With ωB97M-V//PBE0-D3(BJ), we obtain for the gas-phase reaction SbCl3(NCMe) → SbCl3 + MeCN (NCMe: acetonitrile) (remark: not checked against measurements; a ligand is only loosely held) a Gibbs energy change on reaction at 298 K and 1 bar of -7 kJ mol⁻¹.
With ωB97M-V//PBE0-D3(BJ), we obtain for the gas-phase reaction [ZnMeI]2 → 2 ZnMeI (remark: not checked against measurements) a Gibbs energy change on reaction at 298 K and 1 bar of 13 kJ mol⁻¹, a Gibbs energy change on reaction at 500 K and 1 bar of -17 kJ mol⁻¹ and a Gibbs energy change on reaction at 700 K and 1 bar of -47 kJ mol⁻¹.